Formula	Case	Method	Remark	Mean energy of the majority-spin V d level in the conduction band (above the valence band edge) [eV]	Bottom of the majority-spin V d level in the conduction band (above the valence band edge) [eV]	Top of the majority-spin V d level in the conduction band (above the valence band edge) [eV]	Filling of the majority-spin V d level in the conduction band [%]	Share on V of the majority-spin V d level in the conduction band [%]
F-43m phase of SiGe with V-for-Si substitution at 6.25% of the Si positions (doping level 1.5×10²¹ cm⁻³)	ordered alloy, periodic array of neutral dopants, at the undoped r2SCAN lattice, no spin-orbit coupling	LAK on r2SCAN geometries	not checked against measurements	1.49	1.19	2.03	0.0	58